DFT results

Within r2SCAN+rVV10, the removal of one surface atom as IrF3(g) on 23.6 F per nm² adsorbed on Ir(111) bearing a (2×2) quarter-monolayer of O in fcc hollows (1.02 nm² cell) (remark: not checked against measurements; a rebuilt layer, which a real surface needn't reach; an upper bound) is found to have a lowest removal energy found among the sites, with any ligands supplied by the surface of 4.11 eV.

Within r2SCAN meta-GGA, a Zn atom (bonded to 4 O; 3.41 Å from the defect) at an O vacancy holding one H (charge +1; as H on metal; the missing O was bonded to 4 In; nearest metals In at 2.0 Å, In at 2.4 Å, In at 2.4 Å, In at 2.9 Å and In at 3.4 Å) in amorphous In-Zn-O with In:Zn = 5:1 (remark: not checked against measurements; a learned potential made the glass; without the cell's charged background, about 0.2 eV higher per unit of positive charge; with the core hole its sign may differ) is found to have a Zn 1s XPS binding energy shift (initial-state approximation) referenced to the mean of all Zn sites in the defect-free film of 0.14 eV and an initial-state contribution to the Zn 1s binding energy shift, referenced to the same atom with no defect present of 0.11 eV.

The etch step (*N)2(*NH)SiF + HF(g) + HF(g) → (*N)2SiF2···*NH2 + HF(g) (HF adding across the Si-N back bond (to *NH), with a second HF as the proton's relay) on β-Si3N4(0001) with a NH2 coverage of 6.0 nm⁻² and a NH coverage of 6.0 nm⁻² (1.50 nm² cell) was studied in r2SCAN+rVV10 (remark: not checked against measurements; a proton is already shared or passed in the adsorbed state), where its E_coads of both molecules before reaction (negative if bound) equals -1.72 eV.

Within r2SCAN meta-GGA, Ir at an interstitial site (Ir_i) in sapphire (Al2O3) (charge +1) is found to have an average partial charge from Bader analysis of 2 aluminum atoms 2.7 Å away from the defect center of 2.50 e, a Bader charge of one Al atom 2.8 Å from the defect center of 2.51 e, a Bader charge of one Al atom 2.9 Å from the defect center of 2.51 e, a Bader charge of one Al atom 3.0 Å from the defect center of 2.51 e, a Bader charge of one O atom 3.0 Å from the defect center of -1.67 e and a Bader charge of one Al atom 3.1 Å from the defect center of 2.51 e.